Calculated properties

When Ca4YSe5 (I4/mmm) is calculated with PET-MAD-S 1.6 (machine-learned potential), the elastic tensor component C44 is 26.43 GPa, the VRH Poisson's ratio is 0.231, the longitudinal sound speed in the polycrystalline material is 4.902 km/s, the polycrystalline transverse sound velocity is 2.899 km/s and the Debye temperature (elastic) is 323.8 K.
We ran PET-OMAD-S (machine-learned potential) on MoRu3Al2 (P4/mmm) and found that its elastic tensor component C44 is 134.2 GPa, its VRH Poisson's ratio is 0.296, its longitudinal sound speed in the polycrystalline material is 6.375 km/s, its polycrystalline transverse sound velocity is 3.433 km/s and its Debye temperature (elastic) is 478.4 K.
When LiLuS2 (I41/amd) is calculated with MACE-MPA-0 (machine-learned potential), the elastic tensor component C44 is 32.05 GPa, the VRH Poisson's ratio is 0.217, the longitudinal sound speed in the polycrystalline material is 4.487 km/s, the polycrystalline transverse sound velocity is 2.698 km/s and the Debye temperature (elastic) is 330.9 K.
We ran PET-OMat-S (machine-learned potential) on Sc5SiTe4 (I4/m) and found that its elastic tensor component C44 is 21.62 GPa, its VRH Poisson's ratio is 0.281, its longitudinal sound speed in the polycrystalline material is 4.415 km/s, its polycrystalline transverse sound velocity is 2.437 km/s and its Debye temperature (elastic) is 277.2 K.
When BaFe2P2O8 (R-3) is calculated with CHGNet 0.3.0 (machine-learned potential), the elastic tensor component C44 is 20.89 GPa, the VRH Poisson's ratio is 0.303, the longitudinal sound speed in the polycrystalline material is 4.211 km/s, the polycrystalline transverse sound velocity is 2.239 km/s and the Debye temperature (elastic) is 316.9 K.
We ran EAM (force field) on CoNiCu (P4mm) and found that its elastic tensor component C44 is 103.8 GPa, its VRH Poisson's ratio is 0.305, its longitudinal sound speed in the polycrystalline material is 5.315 km/s, its polycrystalline transverse sound velocity is 2.813 km/s and its Debye temperature (elastic) is 417.6 K.
We ran PET-OMat-S (machine-learned potential) on Hf6Sb2As (P-62m) and found that its elastic tensor component C44 is 68.15 GPa, its VRH Poisson's ratio is 0.331, its longitudinal sound speed in the polycrystalline material is 3.907 km/s, its polycrystalline transverse sound velocity is 1.964 km/s and its Debye temperature (elastic) is 237.2 K.
When Ti2Mo2Ru (I4/mmm) is calculated with PET-MAD-S 1.6 (machine-learned potential), the elastic tensor component C44 is 68.21 GPa, the VRH Poisson's ratio is 0.285, the longitudinal sound speed in the polycrystalline material is 5.729 km/s, the polycrystalline transverse sound velocity is 3.142 km/s and the Debye temperature (elastic) is 418.9 K.
We ran PET-MAD-S 1.6 (machine-learned potential) on Ca4Pd2Au (R-3m) and found that its elastic tensor component C44 is 22.19 GPa, its VRH Poisson's ratio is 0.331, its longitudinal sound speed in the polycrystalline material is 3.498 km/s, its polycrystalline transverse sound velocity is 1.759 km/s and its Debye temperature (elastic) is 199.8 K.
When YZnAsO (R-3m) is calculated with SevenNet-0 (machine-learned potential), the elastic tensor component C44 is 27.01 GPa, the VRH Poisson's ratio is 0.331, the longitudinal sound speed in the polycrystalline material is 4.665 km/s, the polycrystalline transverse sound velocity is 2.347 km/s and the Debye temperature (elastic) is 300.0 K.
When Ca2MgAg3 (P-3m1) is calculated with PET-OMAD-S (machine-learned potential), the elastic tensor component C44 is 9.84 GPa, the VRH Poisson's ratio is 0.361, the longitudinal sound speed in the polycrystalline material is 3.442 km/s, the polycrystalline transverse sound velocity is 1.604 km/s and the Debye temperature (elastic) is 191.7 K.
When Co2AgCu3 (P3m1) is calculated with PET-OMat-S (machine-learned potential), the elastic tensor component C44 is 36.03 GPa and the VRH Poisson's ratio is 0.348.
We ran EAM (force field) on Ti3MoCu2 (P4/mmm) (remark: doubtful: it relaxed to a cell whose proportions differ from the given one's by over 8%) and found that its elastic tensor component C44 is 82.94 GPa, its VRH Poisson's ratio is 0.318, its longitudinal sound speed in the polycrystalline material is 5.477 km/s, its polycrystalline transverse sound velocity is 2.830 km/s and its Debye temperature (elastic) is 379.1 K.
We ran PET-OMAD-S (machine-learned potential) on Hf6In2N (P-3m1) and found that its elastic tensor component C44 is 53.00 GPa, its VRH Poisson's ratio is 0.304, its longitudinal sound speed in the polycrystalline material is 3.839 km/s, its polycrystalline transverse sound velocity is 2.038 km/s and its Debye temperature (elastic) is 254.1 K.
We ran EAM (force field) on Ag4Al (I4/m) and found that its elastic tensor component C44 is 43.83 GPa, its VRH Poisson's ratio is 0.361, its longitudinal sound speed in the polycrystalline material is 3.913 km/s, its polycrystalline transverse sound velocity is 1.827 km/s and its Debye temperature (elastic) is 238.6 K.
We ran MACE-MPA-0 (machine-learned potential) on Ta3Nb4CN6 (I4mm) and found that its elastic tensor component C44 is 70.72 GPa and its VRH Poisson's ratio is 0.357.
When BeCd3Te4 (I-42m) is calculated with DFT-r2SCAN, the elastic tensor component C44 is 24.49 GPa, the VRH Poisson's ratio is 0.319, the longitudinal sound speed in the polycrystalline material is 3.509 km/s, the polycrystalline transverse sound velocity is 1.809 km/s and the Debye temperature (elastic) is 190.8 K.
When V4SnC2Se (P-6m2) is calculated with SevenNet-l3i5 (machine-learned potential), the elastic tensor component C44 is 59.97 GPa, the VRH Poisson's ratio is 0.345, the longitudinal sound speed in the polycrystalline material is 5.878 km/s, the polycrystalline transverse sound velocity is 2.860 km/s and the Debye temperature (elastic) is 406.2 K.
When Sc4Ru2PdGa (R-3m) is calculated with PET-OMAD-S (machine-learned potential), the elastic tensor component C44 is 42.89 GPa, the VRH Poisson's ratio is 0.333, the longitudinal sound speed in the polycrystalline material is 5.165 km/s, the polycrystalline transverse sound velocity is 2.582 km/s and the Debye temperature (elastic) is 337.2 K.
When BaZnGa (P63/mmc) is calculated with PET-OMat-S (machine-learned potential), the elastic tensor component C44 is 13.38 GPa, the VRH Poisson's ratio is 0.332, the longitudinal sound speed in the polycrystalline material is 3.066 km/s, the polycrystalline transverse sound velocity is 1.540 km/s and the Debye temperature (elastic) is 166.1 K.
When Rh3In4 (R-3m) is calculated with PET-OMAD-S (machine-learned potential), the elastic tensor component C44 is 43.42 GPa, the VRH Poisson's ratio is 0.333, the longitudinal sound speed in the polycrystalline material is 4.417 km/s, the polycrystalline transverse sound velocity is 2.208 km/s and the Debye temperature (elastic) is 281.1 K.
When CaRh2Al2 (P4/mbm) is calculated with PET-MAD-S 1.6 (machine-learned potential), the elastic tensor component C44 is 32.22 GPa, the VRH Poisson's ratio is 0.323, the longitudinal sound speed in the polycrystalline material is 5.577 km/s, the polycrystalline transverse sound velocity is 2.849 km/s and the Debye temperature (elastic) is 376.4 K.
We ran PET-OMAD-S (machine-learned potential) on La2RhAl4Ge2 (I4/mmm) and found that its elastic tensor component C44 is 20.52 GPa, its VRH Poisson's ratio is 0.312, its longitudinal sound speed in the polycrystalline material is 4.728 km/s, its polycrystalline transverse sound velocity is 2.473 km/s and its Debye temperature (elastic) is 301.8 K.
When ordered Cs0.5K0.5CdSb (P-3m1) is calculated with PET-MAD-S 1.6 (machine-learned potential), the elastic tensor component C44 is 11.71 GPa, the VRH Poisson's ratio is 0.205, the longitudinal sound speed in the polycrystalline material is 3.078 km/s, the polycrystalline transverse sound velocity is 1.875 km/s and the Debye temperature (elastic) is 184.2 K.
When Hf2ZrC2N (P3m1) is calculated with MACE-MPA-0 (machine-learned potential), the elastic tensor component C44 is 192.0 GPa, the VRH Poisson's ratio is 0.221, the longitudinal sound speed in the polycrystalline material is 6.925 km/s, the polycrystalline transverse sound velocity is 4.147 km/s and the Debye temperature (elastic) is 590.2 K.
When MnPd4 (I4/m) is calculated with PET-OMat-S (machine-learned potential) (remark: not the ground state), the elastic tensor component C44 is 72.22 GPa, the VRH Poisson's ratio is 0.330, the longitudinal sound speed in the polycrystalline material is 4.233 km/s, the polycrystalline transverse sound velocity is 2.135 km/s and the Debye temperature (elastic) is 287.6 K.
We ran PET-OMat-S (machine-learned potential) on MgAg4Al2 (R-3m) and found that its elastic tensor component C44 is 19.68 GPa, its VRH Poisson's ratio is 0.329, its longitudinal sound speed in the polycrystalline material is 4.072 km/s, its polycrystalline transverse sound velocity is 2.058 km/s and its Debye temperature (elastic) is 260.7 K.
When ordered HgSe0.2Te0.8 (I-4) is calculated with Stillinger-Weber (force field), the elastic tensor component C44 is 18.39 GPa, the max. Γ phonon freq. (computed cell) is 199.6 1/cm, the VRH Poisson's ratio is 0.346, the longitudinal sound speed in the polycrystalline material is 2.809 km/s, the polycrystalline transverse sound velocity is 1.363 km/s and the Debye temperature (elastic) is 142.9 K.
When Pt2NiCu5 (R3m) is calculated with PET-OMat-S (machine-learned potential), the elastic tensor component C44 is 54.03 GPa, the VRH Poisson's ratio is 0.324, the longitudinal sound speed in the polycrystalline material is 4.615 km/s, the polycrystalline transverse sound velocity is 2.357 km/s and the Debye temperature (elastic) is 335.3 K.
When ZrTiPdIn (P4mm) is calculated with PET-MAD-S 1.6 (machine-learned potential), the elastic tensor component C44 is 58.43 GPa, the VRH Poisson's ratio is 0.347, the longitudinal sound speed in the polycrystalline material is 4.253 km/s, the polycrystalline transverse sound velocity is 2.058 km/s and the Debye temperature (elastic) is 260.0 K.
We ran SevenNet-l3i5 (machine-learned potential) on Ti3Zn2Ga (P4/mmm) and found that its elastic tensor component C44 is 61.12 GPa and its VRH Poisson's ratio is 0.364.
We ran SevenNet-0 (machine-learned potential) on Ti4RuFe3 (P4/mmm) and found that its elastic tensor component C44 is 16.67 GPa, its VRH Poisson's ratio is 0.417, its longitudinal sound speed in the polycrystalline material is 5.526 km/s, its polycrystalline transverse sound velocity is 2.085 km/s and its Debye temperature (elastic) is 297.1 K.